First-principles data

| compound | space group | method | result |
|---|---|---|---|
| Li2CaTl | Fm-3m | r2SCAN | share of sunlight that a flat surface absorbs 52 %; plasmonic quality −ε1/ε2 at 350 nm 0.06; reflectance at 350 nm 45 %; transmittance of daylight through a film 10 nm thick 30 %; contrast of the reflectance between polarisations at 350 nm 0 points; ratio of the second-greatest to the greatest of the three principal plasma energies 1 |
| hexagonal Re3Nb3Si2B | P-6 | r2SCAN | volume 14.2 Å³ per atom |